## ZnTe, P dopant on a Zn site (P_Zn), charge state +1, free-carrier scattering neglected, defect concentration 1 × 10²⁰ cm⁻³
r²SCAN + T-matrix and Boltzmann transport results
remark: this method missed its lab check on dopants that give free carriers; the defect's scattering is probably a little low
reduction of the lattice thermal conductivity at 300 K: 59 %
added thermal resistivity at 300 K: 80 m K/kW